When the reaction Al(CH3)3* → Al(CH3)2* + CH3* on Al/Sc-terminated Al3Sc(111) precovered with 8.6 Cl per nm² (1.16 nm² cell) is calculated with r²SCAN+rVV10//rev-vdW-DF2 (remark: the same calculation in rev-vdW-DF2 missed its lab check on clean surfaces' barriers; it binds differently on the clean surface), the change in transition-state energy from the clean surface, with both energies relative to the gas is 1.48 eV.
When the surface reaction MoOCl₄_ads → MoOCl₃_ads + Cl_ads on Mo(110) with 3.6 × 10¹⁴ cm⁻² of preadsorbed C₂H₅ (1.12 nm² cell) is calculated with optB88-vdW//rev-vdW-DF2 (remark: the same calculation in rev-vdW-DF2 missed its lab check on clean surfaces' barriers; the layer rearranges into a higher form than its reference, and a lower one may exist; the clean surface's value is doubtful), the change in transition-state energy from the clean surface, with both energies relative to the gas is 0.33 eV.
When the elementary step *H₂ → 2 *H on Ir(111) in the presence of 1.2 adsorbed EtCp per nm² (1.61 nm² cell) is calculated with RPBE//rev-vdW-DF2 (remark: the saddle is mainly another motion than the bond's breaking; the clean surface's cell may differ in width; the clean surface's value is doubtful), the change in transition-state energy from the clean surface, with both energies relative to the gas is 0.10 eV.
We ran optB88-vdW//rev-vdW-DF2 on the reaction Ru(C2H5)Cp(CO)2* + O* → Ru(C2H4)Cp(CO)2* + OH* on Ru(10-15) precovered with 5.9 O per nm² (1.69 nm² cell) (remark: the same calculation in rev-vdW-DF2 missed its lab check on clean surfaces' barriers; the layer rearranges into a higher form than its reference, and a lower one may exist; the search may have missed a lower arrangement of the layer; the clean surface was searched harder than the layer; the clean surface's cell may differ in width; it binds differently on the clean surface) and found that its change in transition-state energy from the clean surface, with both energies relative to the gas is 1.49 eV.
When the reaction Cu(hfac)2* → Cu(hfac)* + hfac* on Al-terminated θ-CuAl2(001) precovered with 15.9 Al per nm² (1.83 nm² cell, hfac: hexafluoroacetylacetonate) is calculated with rev-vdW-DF2 (remark: this method missed its lab check on clean surfaces' barriers; it binds differently on the clean surface), the change in transition-state energy from the clean surface, with both energies relative to the gas is 1.24 eV.
When the reaction Si2H6* → 2 SiH3* on Si-terminated tetragonal MoSi2(112) precovered with 12.1 O per nm² (1.24 nm² cell) is calculated with RPBE//rev-vdW-DF2 (remark: the layer has a lower arrangement that the search missed; the surface itself rearranges; the layer rearranges into a lower form than its reference; may include a further rebuilding of the surface; only an estimate, as no saddle converged; it binds differently on the clean surface), the change in transition-state energy from the clean surface, with both energies relative to the gas is 1.88 eV.
We ran r²SCAN+rVV10//rev-vdW-DF2 on the surface reaction HCOOH_ads → COOH_ads + H_ads on Rh(111) with 9.9 × 10¹⁴ cm⁻² of preadsorbed CO (1.01 nm² cell) (remark: the same calculation in rev-vdW-DF2 missed its lab check on clean surfaces' barriers; the slab's lower magnetic state isn't used; the clean surface's value is doubtful) and found that its change in transition-state energy from the clean surface, with both energies relative to the gas is 0.55 eV.
We ran r²SCAN+rVV10//rev-vdW-DF2 on the reaction Al(CH3CH(CH2)CH3)3* → Al(CH3CH(CH2)CH3)2* + CH3CH(CH2)CH3* on Al/Ni-terminated NiAl(110) precovered with 1.8 (Cp) per nm² (1.64 nm² cell) (remark: the same calculation in rev-vdW-DF2 missed its lab check on clean surfaces' barriers; the saddle has no imaginary mode on a rigid slab; getting through the layer probably has a higher barrier; it binds differently on the clean surface) and found that its change in transition-state energy from the clean surface, with both energies relative to the gas is 0.73 eV.
When the reaction SiH4* → SiH3* + H* on Ni-terminated δ-Ni2Si(100) (axes b < a < c) precovered with 1.9 (EtCp) per nm² (1.57 nm² cell) is calculated with optB88-vdW//rev-vdW-DF2 (remark: the same calculation in rev-vdW-DF2 missed its lab check on clean surfaces' barriers; the clean surface's cell may differ in width; the top lies below the separated reactants or products), the change in transition-state energy from the clean surface, with both energies relative to the gas is 0.20 eV.
When the reaction Ti(N(CH3)2)4* → Ti(N(CH3)2)3* + N(CH3)2* on Si-terminated C54-TiSi2(111) precovered with 8.8 Cl per nm² (1.82 nm² cell) is calculated with rev-vdW-DF2 (remark: this method missed its lab check on clean surfaces' barriers; the surface itself rearranges; the layer rearranges into a higher form than its reference, and a lower one may exist; may include a further rebuilding of the surface; the clean surface was searched harder than the layer; only an estimate, as no saddle converged; it binds differently on the clean surface), the change in transition-state energy from the clean surface, with both energies relative to the gas is 1.55 eV.